Formula & Case & Functional & Remark & Lowest harmonic frequency in the band [cm⁻¹] & Harmonic vibrational frequency of the band's highest mode [cm⁻¹] & Harmonic IR band position for out-of-plane polarization [cm⁻¹] & Harmonic frequency ω as probed by a surface-parallel IR field [cm⁻¹] \\
\hline
hydroxylated α-cristobalite SiO$_{2}$(101) (single silanols, 4.9 OH/nm²) & band of the rock of CH3 bonded to Si (the highest in wavenumber of 3 such; 3 modes per cell) at the reacting site before the step O-SiMe3* + MoO2Cl2 → O-MoO2Cl* + SiMe3Cl (earlier: SiMe3(NMe2) binds at O-H and loses NMe2 as HNMe2), 1.6 nm² supercell & r²SCAN+rVV10 & such values missed their lab check in r2SCAN+rVV10 & 852 & 875 & 875 & 855 \\